DFT results

- acetylacetone (enol) adsorbed on AlN(0001), with OH on three in four of the top Al atoms and H2O on the rest, coverage 1.00 per nm², intact: r2SCAN+rVV10 (remark: the slab has an unscreened polarization field; the surface is metastable, as it has a lower form) shortest H···O hydrogen-bond distance (surface O-H donor) 1.99 Å
- HNMe2 adsorbed on β-Si3N4(10-10) with 4.5 NH2 and 4.5 NH per nm², coverage 0.76 per nm², intact: r2SCAN+rVV10 shortest H···N hydrogen-bond distance (surface N-H donor) 2.15 Å
- HCOOH on the Si0.5Ge0.5(100) surface bearing OH on Si and H on Ge of every dimer in the alternate-side configuration, coverage 0.82 per nm², intact: r2SCAN+rVV10 (remark: one random arrangement of the alloy) shortest H-bond length, O-H···O, measured from the adsorbate's H to the acceptor O 1.63 Å, maximum adsorption-induced C–O bond length change -0.034 Å, maximum adsorption-induced O–H bond length change 0.031 Å, maximum adsorption-induced C–H bond length change 0.000 Å